Simulation summary

InTlF₆ (R-3), at the lattice parameters of BiTlF₆ / revTPSS / electron effective mass: 0.50 m_e
GaSe2 (P1), +2.4% uniaxial strain along [100], other dimensions held / SCAN / electron effective mass: 0.25 m_e
In₂O₆BrCl (R3m) / DFT-PBEsol / electron effective mass: 0.70 m_e
Na₂ThSb₂ (P-3m1) / r2SCAN+SOC / electron effective mass: 0.66 m_e
In₇Te₁₀ (R32), 1.5 GPa / DFT-r2SCAN / electron effective mass: 0.46 m_e
Ga₂Te₂ClBr (Cm) / HSE06+D3 / electron effective mass: 0.38 m_e
K₂Li₂HfS₄ (C2/m) / r2SCAN+rVV10+SOC (remark: doubtful) / electron effective mass: 0.55 m_e
zinc-blende SiGe (F-43m), under uniaxial strain of +2% in the [001] direction, other dimensions fixed / rSCAN / electron effective mass: 0.27 m_e
SrCaY₄O₈ (F-43m) / DFT (LDA) / electron effective mass: 0.58 m_e
Pb₄GaTaO₈ (Cmmm) / DFT-PBEsol / electron effective mass: 0.33 m_e
Ni₂V₂O₇ (C2/c) / DFT-HSE06 (remark: not the ground state) / electron effective mass: 1.93 m_e
WSe₂ (P-6m2), -1.5% (0001) biaxial strain / rev-vdW-DF2 / electron effective mass: 0.47 m_e
WMoTe₄ (Cmm2) / rev-vdW-DF2 / electron effective mass: 0.54 m_e
C₁₀H₁₁NTe (P-1) / r2SCAN+D4+SOC / electron effective mass: 2.50 m_e
C₆H₈O₄ (P1), 4 GPa / HSE06+D3(BJ) (remark: doubtful) / electron effective mass: 2.23 m_e
Pb₅MgSe₃Te₃ (P3m1) / DFT-PBEsol (remark: doubtful: the gap is so narrow that the bands may be inverted) / electron effective mass: 0.18 m_e
Pb₇S₅Se₂ (R-3m) / DFT-r2SCAN (remark: doubtful) / electron effective mass: 0.17 m_e
YGaH₄F₂ (I4/mmm) / EV93 (remark: doubtful) / electron effective mass: 0.99 m_e
Na₄Cu₂PSb (Amm2) / TASK / electron effective mass: 0.29 m_e
FrCsAu6Se4 (C2/m), +1.6% biaxial strain in the (010) plane / DFT-r2SCAN (remark: doubtful: it relaxed to a cell whose proportions differ from the given one's by over 8%) / electron effective mass: 0.35 m_e
Ca₂SiTe₄ (P2₁/m) / revTPSS (remark: doubtful) / electron effective mass: 0.41 m_e
InGeS₃ (C2/m), 0.5 GPa / mBJ / electron effective mass: 0.37 m_e
Ag2BiGaS4 (I-42m) / DFT-r2SCAN / electron effective mass: 0.61 m_e
C₁₈H₂₄N₂O₄ (P-1), 2 GPa / DFT (LDA) (remark: doubtful) / electron effective mass: 1.04 m_e